First-principles data

crystal  case  functional  remark  Ru 3d5/2 XPS peak position on a Fermi-referenced binding-energy scale calibrated with one measured line [eV]  Ru 3d5/2 relative binding energy (substrate line set to zero) [eV]
clean Ru(0001)  surface Ru atom (bonded to 9 Ru, and to F of the adsorbate; level with the adsorbate-free surface's top heavy atom; one of 4 alike) beside intact adsorbed WF6, surface coverage 0.99 nm⁻²  RPBE ΔSCF on r²SCAN+rVV10 geometries  its lab check passed, but had no case like this  279.78  -0.22